Crystal, Space group, Case, Method, Remark, Result
Mg4IrRh3, "R-3m, no. 166", -, r2SCAN, -, density of electronic states g(E) within roughly 0.4 eV on either side of the Fermi level 0.678 states/eV per atom
Nb5Mo4Al, "P4/mmm, no. 123", "(101) surface plane, 9.5-Å-thick slab", PBEsol, -, work function φ 3.87 eV
CsCo3O6, "C2/m, no. 12", "(010) surface plane, 8.4-Å-thick slab", r2SCAN+rVV10, -, ionization energy 5.63 eV
PdBr3, "C2/m, no. 12", "freestanding sheet, 1 monolayer", r2SCAN+D3(BJ), "doubtful: the average over energy may be far from the value at the Fermi level itself, and can even change the other way", density of electronic states g(E) within roughly 0.2 eV on either side of the Fermi level 1.457 states/eV per atom
YAgSSe, P21, "(100) surface, 12.5 Å film", HSE06, -, theoretical electronic band gap 2.47 eV
PuPt2, Fd-3m, "neutral Pt vacancy, 24-atom cell, Pt-rich", PBEsol, -, formation energy 2.46 eV
FeCo2Pt3Ni2, "P4mm, no. 99", "gold on the cobalt site (next to 4 Co and 8 Pt), Au doping level: 25%", r2SCAN, -, unit-cell edge length a 2.786 Å; c-axis length 13.61 Å; average bond length at the dopant site (12 nearest neighbors) 2.786 Å; relative change in volume per atom 3.360 %
InAl4P3Sb2, "R3m, no. 160", "gallium on the indium site, sublattice concentration 1/4", r2SCAN, -, unit-cell edge length a 4.113 Å; c-axis length 50.45 Å; average bond length at the dopant site (4 nearest neighbors) 2.470 Å; relative change in volume per atom -1.187 %